{"compound": "Rb7NbBi2Sb2", "space_group": "Imma", "method": "HSE06", "calculated energy gap [eV]": 0.91}
{"compound": "RnF2", "space_group": "P63/mmc", "method": "HSE06+D3", "calculated energy gap [eV]": 4.20}
{"compound": "CdGeS", "space_group": "Imm2, #44", "method": "evGW0", "calculated energy gap [eV]": 0.89}
{"compound": "IrZnGa2", "space_group": "P42/mnm", "method": "HSE06", "remark": "without spin-orbit coupling", "calculated energy gap [eV]": 0.00}